First-principles data

Calculations on a neutral Cl-on-Co antisite defect in a sheet of CoCl₃ (cobalt trichloride) (cell size N_atoms = 32) with GGA-PBEsol yield a net spin moment of the cell of 2 μB and a largest spin moment on one atom of 0.368 μB.
Calculations on substitutional Nb on the Hf site in a sheet of HfSHBr (site fraction 1/9) with GGA-PBEsol yield a net spin moment of the cell of 1 μB and a largest spin moment on one atom of 0.553 μB.
Calculations on substitutional Hf on the Al site in zinc blende aluminum nitride (6.25% Hf-doped) with TPSSh (remark: doubtful) yield a net spin moment of the cell of 0.000 μB and a largest spin moment on one atom of 0.000 μB.
Calculations on Al substituting for Ta in wolframite-type GaTaO4 (P2/c) (1 in 4) with r2SCAN+rVV10 yield a net spin moment of the cell of 2 μB and a largest spin moment on one atom of 0.697 μB.
Calculations on a neutral Ge vacancy (site 3 of 7) in SiGe (P1, #1) (cell size N_atoms = 28) with LDA (remark: doubtful) yield a net spin moment of the cell of 0.221 μB and a largest spin moment on one atom of 0.119 μB.
Calculations on substitutional Mo on the Ta site in M'-gadolinium tantalate (12.5% Mo-doped) with OFR2 yield a net spin moment of the cell of 57 μB and a largest spin moment on one atom of 6.654 μB.
With v2-sregTM, we obtain for a neutral Zr-on-Ru antisite in ZrRuIrAl (F-43m) (32-atom cell) (remark: doubtful: the moment doesn't fit the electron count, so bands are partly filled on this k-mesh) a net spin moment of the cell of 2.222 μB and a largest spin moment on one atom of 0.833 μB.
With r²SCAN, we obtain for Re substituting for Ga in hexagonal InGaO3 (P63/mmc) (1 in 6) (remark: doubtful) a net spin moment of the cell of 3.938 μB.
With GGA-PBEsol, we obtain for a neutral Si vacancy (next to 4 Si) in GeSi₂ (P6₃/mmc, #194) (cell size N_atoms = 36) (remark: doubtful) a net spin moment of the cell of 0.384 μB and a largest spin moment on one atom of 0.039 μB.
Calculations on Ta substituting for Zr in SrLa2ZrO6 (R3) (1 in 4) with r2SCAN+D3(BJ)-ATM yield a net spin moment of the cell of 1 μB and a largest spin moment on one atom of 0.334 μB.
Calculations on substitutional Ta on the Nb site (site 3 of 4) in Nb₄V₃C₂N₅ (Imm2, #44) (25% Ta-doped) with HSE yield a net spin moment of the cell of 3.784 μB and a largest spin moment on one atom of 1.576 μB.
Calculations on substitutional Br on the O site (1-fold site) in orthorhombic vanadia (Pmmn, #59) (site fraction 1/20) with vdW-DF yield a net spin moment of the cell of 1 μB and a largest spin moment on one atom of 0.249 μB.
Calculations on Tl substituting for Cd (site 1 of 4) in Cd4Zn3Te7 (R3m) (1 in 12) with r²SCAN (remark: doubtful) yield a net spin moment of the cell of 0.333 μB and a largest spin moment on one atom of 0.059 μB.
With HSE06+D3(BJ), we obtain for substitutional Pb on the As site (site 1 of 4) in anorpiment (diarsenic trisulfide) (site fraction 1/16) (remark: doubtful) a net spin moment of the cell of 1 μB.
Calculations on substitutional Te on the Br site (4-fold site) in Cs₂Li₃Br₅ (C2/m, #12) (site fraction 1/15) with PBEsol+SOC yield a net spin moment of the cell of 0.940 μB, a largest spin moment on one atom of 0.342 μB and a largest orbital moment on one atom, in size of 0.137 μB.
With r2SCAN+rVV10, we obtain for substitutional As on the Te site in Rb₂ZnTe₂ (Ibam, #72) (site fraction 1/12) a net spin moment of the cell of 1 μB and a largest spin moment on one atom of 0.424 μB.